crystal	symmetry	case	theory	remark	result
Pt2LuSi	Pnma	r2SCAN structure, axes c < b < a	LAK + Boltzmann transport with a constant relaxation time	the same calculation in r2SCAN missed its lab check on Hall coefficients for a constant mean free path	ordinary weak-field Hall coefficient at 295 K (negative if electron-like) (field along a) -3.73 ×10⁻¹⁰ m³/C; ordinary weak-field Hall coefficient at 295 K (negative if electron-like) (field along b) -3.35 ×10⁻¹⁰ m³/C; ordinary weak-field Hall coefficient at 295 K (negative if electron-like) (field along c) -1.36 ×10⁻¹⁰ m³/C; ordinary weak-field Hall coefficient at 295 K (negative if electron-like) (averaged over directions) -2.81 ×10⁻¹⁰ m³/C
Pb2Pt	I4/mcm	r2SCAN structure	LAK + Boltzmann transport with a constant relaxation time	the same calculation in r2SCAN missed its lab check on Hall coefficients for a constant mean free path; the mean Hall coefficient's sign depends on the scattering that is assumed	ordinary weak-field Hall coefficient at 295 K (negative if electron-like) (field along a) 0.068 ×10⁻¹⁰ m³/C; ordinary weak-field Hall coefficient at 295 K (negative if electron-like) (field along c) -1.50 ×10⁻¹⁰ m³/C; ordinary weak-field Hall coefficient at 295 K (negative if electron-like) (averaged over directions) -0.455 ×10⁻¹⁰ m³/C
CuZr2	C2/m	r2SCAN structure, axes b < c < a	LAK + Boltzmann transport with a constant mean free path	the same calculation in r2SCAN missed its lab check; the mean Hall coefficient's sign depends on the scattering that is assumed	ordinary weak-field Hall coefficient at 295 K (negative if electron-like) (averaged over directions) 0.222 ×10⁻¹⁰ m³/C
Zn2CaSi2	I4/mmm	r2SCAN structure	r2SCAN + Boltzmann transport with a constant relaxation time	this method missed its lab check on Hall coefficients for a constant mean free path; a component's sign depends on the scattering that is assumed	ordinary weak-field Hall coefficient at 295 K (negative if electron-like) (field along a) 5.29 ×10⁻¹⁰ m³/C; ordinary weak-field Hall coefficient at 295 K (negative if electron-like) (field along c) 1.63 ×10⁻¹⁰ m³/C; ordinary weak-field Hall coefficient at 295 K (negative if electron-like) (averaged over directions) 4.07 ×10⁻¹⁰ m³/C
tungsten hemiboride	I4/mcm	r2SCAN structure	PBEsol + Boltzmann transport with a constant mean free path	the same calculation in r2SCAN missed its lab check; the lattice has imaginary phonons at 295 K in one or more functionals	ordinary weak-field Hall coefficient at 295 K (negative if electron-like) (field along a) -1.77 ×10⁻¹⁰ m³/C; ordinary weak-field Hall coefficient at 295 K (negative if electron-like) (field along c) 0.109 ×10⁻¹⁰ m³/C; ordinary weak-field Hall coefficient at 295 K (negative if electron-like) (averaged over directions) -1.15 ×10⁻¹⁰ m³/C
Mo6SnS8 Chevrel phase	-	r2SCAN structure	HSE06 + Boltzmann transport with a constant relaxation time	the same calculation in r2SCAN missed its lab check on Hall coefficients for a constant mean free path; the mean Hall coefficient's sign depends on the scattering that is assumed	ordinary weak-field Hall coefficient at 295 K (negative if electron-like) (field along a) -0.857 ×10⁻¹⁰ m³/C; ordinary weak-field Hall coefficient at 295 K (negative if electron-like) (field along c) -1.63 ×10⁻¹⁰ m³/C; ordinary weak-field Hall coefficient at 295 K (negative if electron-like) (averaged over directions) -1.11 ×10⁻¹⁰ m³/C
Bi3Ba2	Immm	r2SCAN structure, axes a < b < c	r2SCAN + Boltzmann transport with a constant mean free path	this method missed its lab check; without dispersion, so weakly bound layers or chains may lie too far apart; a component's sign depends on the scattering that is assumed; so anisotropic that a polycrystal's value can lie far from the mean	ordinary weak-field Hall coefficient at 295 K (negative if electron-like) (field along a) 4.36 ×10⁻¹⁰ m³/C; ordinary weak-field Hall coefficient at 295 K (negative if electron-like) (field along b) 30.8 ×10⁻¹⁰ m³/C; ordinary weak-field Hall coefficient at 295 K (negative if electron-like) (field along c) 7.40 ×10⁻¹⁰ m³/C; ordinary weak-field Hall coefficient at 295 K (negative if electron-like) (averaged over directions) 14.2 ×10⁻¹⁰ m³/C
AuTe2I	Pmma	r2SCAN structure, axes b < c < a	PBEsol + Boltzmann transport with a constant relaxation time	the same calculation in r2SCAN missed its lab check on Hall coefficients for a constant mean free path; without dispersion, so weakly bound layers or chains may lie too far apart; its Fermi surface is small, so slight doping could change this greatly; so anisotropic that a polycrystal's value can lie far from the mean	ordinary weak-field Hall coefficient at 295 K (negative if electron-like) (field along a) 43.4 ×10⁻¹⁰ m³/C; ordinary weak-field Hall coefficient at 295 K (negative if electron-like) (field along b) -321 ×10⁻¹⁰ m³/C; ordinary weak-field Hall coefficient at 295 K (negative if electron-like) (field along c) -113 ×10⁻¹⁰ m³/C; ordinary weak-field Hall coefficient at 295 K (negative if electron-like) (averaged over directions) -130 ×10⁻¹⁰ m³/C